First-principles data

With LAK + Boltzmann transport with a constant mean free path, we obtain for La₃Ta₂N₆ (I4/mmm) (r2SCAN-optimized geometry) (remark: the same calculation in r2SCAN missed its lab check; so anisotropic that a polycrystal's value can lie far from the mean; numerically unsure, as it hardly conducts in one direction) an ordinary RH at 295 K (H ∥ a, low-field limit, negative if electron-like) of -31.0 ×10⁻¹⁰ m³/C, a normal Hall coefficient at 295 K in a weak magnetic field parallel to c (negative for n-type conduction) of -13.2 ×10⁻¹⁰ m³/C and a directional mean of the ordinary Hall coefficient for ωcτ ≪ 1 at 295 K (RH < 0 for electrons) of -25.1 ×10⁻¹⁰ m³/C.

Calculations on H_i at the Al₃Sc(111)/Ti(0001) CSL interface (1 solute per 0.87 nm², 1:4 surface unit cell match, twist angle 0°, Ti strain -1.6% and -1.6%) with r2SCAN (remark: this method missed its lab check; an idealized interface, with no sites tried inside the Ti; the conductor would break within itself first) yield a solute-induced change in the work of separation per solute atom in the Rice-Wang model, solute on the Al₃Sc side after fracture (negative = embrittling) of 0.25 eV and a change in interfacial work of separation ΔW_sep per area, solute on the Al₃Sc side after fracture of 0.05 J m-2.